At the r²SCAN level, Ga3 Mn1 Ni4 (space group R-3m) shows a universal anisotropy index of 3.9.

At the r2SCAN with HSE06 band edges level, Al on In's site in Ag2InAlO4 (space group P-3m1) (in equilibrium with the phases into which the crystal would decompose) (remark: Its formation energy is below zero at every Fermi level, so either the crystal takes up this defect in bulk, or a competing phase that would limit it isn't listed) shows a formation energy with Fermi level in mid gap of -0.64 eV.

At the r²SCAN level, Ba2SnRuO6 (space group Fm-3m) shows a Neel temperature of 22 K and a Curie Weiss temperature of -54 K.

According to r2SCAN + SOC, Co1 Fe1 (space group Amm2) has a magnetic anisotropy constant of 0.069 MJ/m³, a magnetic anisotropy energy of 0.0049 meV per magnetic atom, a magnetic anisotropy field of 0.072 T and a bound on the energy product of 134 kJ/m³. In the lab, Fe0.5Co0.5 (alloy) shows a magnetic anisotropy constant of -0.0068 MJ/m³ (293 K, K1).

According to HSE06, Co1 O8 P2 Pb1 (space group C2/m) has a calculated least direct gap of 1.93 eV and a calculated band gap with spin-orbit coupling of 1.92 eV.

According to r²SCAN, Ga1 Ir2 V1 (space group P4/mmm) has a Curie Weiss temperature of 8.8 K.

At the r2SCAN+rVV10 level, sulvanite-type Cu3VSe4(100) deposited on cubic BeSe(100) shows a work of separation of 0.43 J/m².

At the r2SCAN+rVV10 level, Rb2OsI2Br4 (space group Fmmm) shows a quadrupole coupling size (Os) of 677 MHz and a highest NQR line (Os) of 339 MHz.

At the r²SCAN level, Li4 Mn3 O7 (space group P-1) shows a mean field temperature of 241 K and a Curie Weiss temperature of -171 K.

At the r2SCAN+rVV10 with HSE06 band edges level, interstitial Sc in Sc2CF2 (space group P-3m1) (in the growth that favours it most) (remark: further charges may be stable) shows a formation energy with Fermi level at valence band top (charge +2) of -0.25 eV and a formation energy with Fermi level at valence band top (charge +1) of 1.27 eV.

At the r²SCAN level, the 193Ir Mössbauer spectrum of Ac1 Ir1 Zn1 (space group P6_3/mmc) shows a quadrupole splitting (Ir) of 2.99 mm/s, a field gradient Vzz (Ir) of 19.4 ×10²¹ V/m² and a field gradient's asymmetry (Ir) of 0.00.

At the r2SCAN with HSE06 band edges level, a Mg-on-Ga substitution in Ga5 O12 Y3 (space group Ia-3d) (Wyckoff site 16a, (x, y, z) = (0, 0, 0), atomic chemical potentials minimizing the defect formation energy) (remark: further charges may be stable) shows a formation energy with Fermi level in mid gap of 0.12 eV.